First-principles data

We ran HSE06 hybrid DFT on intermetallic WSn2 [I4/mcm, tetragonal] and found that its electronic density of states near the Fermi level (within about 0.2 eV) is 0.291 states/eV per atom, its G_H is 101.5 GPa, its VRH-averaged elastic modulus E is 246.6 GPa, its stiffness matrix element C11 is 280.8 GPa, its stiffness matrix element C12 is 62.23 GPa and its stiffness matrix element C13 is 72.20 GPa.
When ScTiRe4 [F-43m] (on the lattice of ScTiMn4) is calculated with r2SCAN+rVV10, the electronic density of states near the Fermi level (within about 0.2 eV) is 0.750 states/eV per atom.
When ordered ZrS1.5Te0.5 [P3m1, trigonal] (-0.5% (0001) biaxial strain) is calculated with TM, the electronic density of states near the Fermi level (within about 0.2 eV) is 0.244 states/eV per atom.
When Sc2Ni2Si (scandium nickel silicide) [Immm, orthorhombic] (-2.25% (001) biaxial strain) is calculated with HSE12s, the electronic density of states near the Fermi level (within about 0.2 eV) is 0.543 states/eV per atom, the strain energy is 12.62 meV/atom and the direction-averaged in-plane stress σ_ip (positive for tension) is -5.715 GPa.
We ran DFT (PBEsol) on Ca2La4Sn2AsN [I4/mmm, tetragonal] and found that its electronic density of states near the Fermi level (within about 0.2 eV) is 0.613 states/eV per atom.
When Sc2PN [P4/mmm] is calculated with MS-PBEl, the electronic density of states near the Fermi level (within about 0.2 eV) is 0.062 states/eV per atom.
We ran r2SCAN+SOC on CaScZnGa [F-43m] and found that its electronic density of states near the Fermi level (within about 0.2 eV) is 0.460 states/eV per atom.
We ran DFT (PBEsol) on HfTiOS [P63mc, hexagonal] and found that its electronic density of states near the Fermi level (within about 0.2 eV) is 0.446 states/eV per atom, its G_H is 89.72 GPa, its VRH-averaged elastic modulus E is 232.4 GPa, its stiffness matrix element C11 is 279.4 GPa, its stiffness matrix element C12 is 130.8 GPa and its stiffness matrix element C13 is 147.3 GPa.
When Ti2Ag4Ni2B (titanium silver nickel boride) [I4/mmm, tetragonal] (with the lattice vectors of Ti2Rh4Ni2B) is calculated with HISS, the electronic density of states near the Fermi level (within about 0.2 eV) is 0.299 states/eV per atom, the spin polarization P close to the Fermi level is 25.35 % and the largest local magnetic moment (spin contribution) is 1.482 Bohr magnetons.
When intermetallic Ti2WAl3 [Cmmm, orthorhombic] is calculated with DFT-LDA, the electronic density of states near the Fermi level (within about 0.2 eV) is 0.651 states/eV per atom.
When TaRuPtNi [Pmmm] is calculated with BEEF-vdW, the electronic density of states near the Fermi level (within about 0.2 eV) is 0.822 states/eV per atom and the average band velocity magnitude at E_F is 2.677 10⁵ m/s.
We ran r2SCAN-L on beta-AuSe (ε = +1.5% along [001], all other strain components zero) and found that its electronic density of states near the Fermi level (within about 0.2 eV) is 0.054 states/eV per atom.